* ordered Sn$_{0.25}$Si$_{0.75}$ [Fmm2, no. 42]: DFT (PBEsol) enthalpy of formation 0.19 eV per atom
* ordered Hf$_{0.5}$Zr$_{0.5}$Cl$_{4}$ [P2, no. 3]: PBE+D3(BJ) enthalpy of formation -1.93 eV per atom
* Al$_{3}$InGa$_{2}$P$_{3}$As$_{3}$ [Cm, no. 8]: PET-MAD-S 1.6 (machine-learned potential) G$_{VRH}$ 40.25 GPa, Hill-averaged Young's modulus 101.3 GPa, maximum phonon frequency at Γ (simulation cell) 413.4 cm-1, mixing enthalpy with respect to R3m AlGaPAs and R3m AlInPAs -3.053 meV per atom, Voigt-Reuss-Hill Poisson ratio ν$_{VRH}$ 0.258, H$_{V}$ (empirical estimate) 6.078 GPa
* Ga$_{7}$As$_{3}$PSb$_{3}$ [P1, no. 1]: DFT (PBEsol) (remark: doubtful: it includes the strain energy of another functional's geometry) enthalpy of formation -0.21 eV per atom
* SnPtSSe$_{3}$ [P3m1, no. 156], neutral Cu interstitial ($\mathrm{Cu_{i}}$), supercell size: 24 atoms: vdW-DF-cx N(E) within ~0.4 eV of E$_{F}$ 0.233 states/eV per atom
* CdIn2S4 [I-4]: DFT (PBEsol) enthalpy of formation -0.59 eV per atom
* Mg5Zn2O7 [C2/m], neutral H interstitial, 42-atom cell: DFT (PBE) (remark: doubtful) total magnetic moment per cell 0.330 μB, highest spin magnetic moment among all atomic sites 0.035 μB
* CoCuAl$_{2}$(110) slab [P4/mmm, no. 123], film 12.2 angstroms in thickness: DFT (PBEsol) N(E) within ~0.2 eV of E$_{F}$ 0.493 states/eV per atom, spin polarisation in the vicinity of the Fermi level -12.68 %, highest spin magnetic moment among all atomic sites 0.486 μB
* ordered Hf$_{0.5}$Zr$_{0.5}$S$_{2}$ [P2/m, no. 10], neutral interstitial S ($\mathrm{S_{i}}$), relative to the pure elements, supercell of 24 atoms: r2SCAN+D3(BJ) energy of formation 1.35 eV
* ordered InP$_{0.5}$Sb$_{0.5}$ [R3m, no. 160], substitutional Cd on the In site ($\mathrm{Cd_{In}}$) (next to 1 P and 3 Sb), doped with 7.14% cadmium: DFT (r2SCAN) N(E) within ~0.4 eV of E$_{F}$ 0.129 states/eV per atom
* TiAu$_{2}$ [I4/mmm, no. 139], substitutional Zr on the Ti site ($\mathrm{Zr_{Ti}}$), on 1 of 9 sublattice sites: DFT (PBEsol) N(E) within ~0.4 eV of E$_{F}$ 0.661 states/eV per atom, spin polarisation in the vicinity of the Fermi level 20.26 %, total magnetic moment per cell 2.669 μB, highest spin magnetic moment among all atomic sites 0.311 μB
* Cs$_{2}$SbCl$_{6}$ [I4$_{1}$/amd, no. 141], neutral vacant Cl site ($\mathrm{Va_{Cl}}$) (site 3 of 4), relative to the pure elements, supercell of 36 atoms: PBEsol+D3 (remark: doubtful: it includes the strain energy of another functional's geometry) energy of formation 1.45 eV
* PdNi [P-6m2]: RPBE total magnetic moment per atom 0.56 Bohr magnetons per atom
* Li$_{2}$AlGaTe$_{4}$ [I-4, no. 82]: DFT (PBEsol) conduction-band effective mass 0.49 mₑ
* RuCuAl2 [P4/mmm]: DFT (r2SCAN) enthalpy of formation -0.57 eV per atom
* cubic magnesium stannide(111) slab, film 7.8 angstroms in thickness: optB88-vdW CBM depth below vacuum 2.80 eV